Simulation summary

formula; space group; theory; density of states at the Fermi energy [per eV per atom]
Cu6Ga2Al; C2/m; r2SCAN meta-GGA; 0.22